Calculated properties

Calculations on BiO7Y3 (space group Cmcm) with DFT (r2SCAN) yield a net moment of 0.00 μB per atom.
With r2SCAN+rVV10, we obtain for CdIn6P8Sn (space group F-43m) a net moment of 0.00 μB per atom.
With r2SCAN+rVV10, we obtain for Cs2PbSnTe4 (space group P-1) a net moment of 0.00 μB per atom.
With hybrid DFT (HSE06), we obtain for AlIn3N4 (space group Cm) a net moment of 0.00 μB per atom.
Calculations on CuAsSe (space group Pnma) with r2SCAN+rVV10 yield a net moment of 0.00 μB per atom.
Calculations on BBi18In5Zr30 (space group P-31m) with DFT (r2SCAN) yield a net moment of 0.00 μB per atom.
Calculations on BaLa3Sb2Te4Y2 (space group P4/mmm) with r2SCAN+rVV10 yield a net moment of 0.00 μB per atom.
With r2SCAN+rVV10, we obtain for P15S2 (space group Pc) a net moment of 0.00 μB per atom.
Calculations on In10MgSe6SnTe12 (space group P1) with r2SCAN+rVV10 yield a net moment of 0.00 μB per atom.
With DFT (r2SCAN), we obtain for NiO4Sr2 (space group Pnma) a net moment of 0.00 μB per atom.
Calculations on InLi4S8SbZn2 (space group C2) with r2SCAN+rVV10 yield a net moment of 0.00 μB per atom.
Calculations on TlTi8Sn7F48 (space group P4/mmm) with DFT (r2SCAN) yield a net moment of 0.00 μB per atom.
Calculations on CoS6Ta3 (space group P6_322) with DFT (r2SCAN) (remark: the magnetic order is undecided) yield a net moment of 0.00 μB per atom.
Calculations on MnO5Sn2 (space group Cmcm) with hybrid DFT (HSE06) yield a net moment of 0.00 μB per atom.
Calculations on Ti8Ru13Ge7 (space group R3m) with DFT (r2SCAN) (remark: the magnetic order is undecided) yield a net moment of 0.08 μB per atom.
Calculations on PdTe3 (space group P2/m) with r2SCAN+rVV10 yield a net moment of 0.00 μB per atom.
Calculations on AsKNa2 (space group Pmmn) with HSEsol yield a net moment of 0.00 μB per atom.
Calculations on Hf5I36Mg6Pt (space group P321) with HSEsol yield a net moment of 0.00 μB per atom.
With r2SCANh, we obtain for O5SnZr2 (space group P2_1/c) a net moment of 0.00 μB per atom.
With r2SCAN+rVV10, we obtain for AlSiTa (space group Fdd2) a net moment of 0.00 μB per atom.
Calculations on Ni4O8Sr (space group R-3m) with r2SCAN+U yield a net moment of 0.00 μB per atom.
Calculations on NaTaW3O12 (space group C2/c) with SCAN yield a net moment of 0.00 μB per atom.
Calculations on AgClRu2S2 (space group I4/mmm) with DFT (r2SCAN) yield a net moment of 0.00 μB per atom.
With DFT (r2SCAN), we obtain for C8Mg3V7 (space group I4/m) a net moment of 0.00 μB per atom.